aqueous [Ni(C3H4N2)(OH)(H2O)4]⁺, octahedral, triplet, ligand bound by 1 ring N, protonated at ring N; ligand, in any protonation state: pyrazole by ωB97M-V/SMD//B3LYP-D4 with no outer waters → intrinsic atomic orbital charge on Ni 1.37 e, intrinsic atomic orbital charge on the pyrazole ligand 0.06 e, mean intrinsic atomic orbital charge per water ligand 0.08 e, intrinsic atomic orbital charge on the hydroxide ligand -0.76 e, intrinsic atomic orbital charge on the most positive H 0.430 e, spin population on Ni 1.76
[Ni(C2H3O2)(H2O)5]+ (solvent: water), octahedral, triplet, ligand bound by 1 carboxyl O; ligand, in any protonation state: acetate by ωB97M-V/SMD//B3LYP-D4 with no outer waters → intrinsic atomic orbital charge on Ni 1.39 e, intrinsic atomic orbital charge on the acetate ligand -0.76 e, mean intrinsic atomic orbital charge per water ligand 0.07 e, intrinsic atomic orbital charge on the most positive H 0.434 e, spin population on Ni 1.77
aqueous [Ni(C6H12NO4)(H2O)2]⁺, octahedral, triplet, ligand bound by 2 alcohol OH, 1 amine N and 1 carboxyl O, protonated at coordinated alcohol O ×2; ligand, in any protonation state: bicinate by ωB97M-V/SMD//B3LYP-D4 with no outer waters → intrinsic atomic orbital charge on Ni 1.36 e, intrinsic atomic orbital charge on the bicinate ligand -0.54 e, mean intrinsic atomic orbital charge per water ligand 0.09 e, intrinsic atomic orbital charge on the most positive H 0.435 e, spin population on Ni 1.74